NaScVCl₆ in P3̄1c, #163 | HSE | calculated band gap E_g 3.28 eV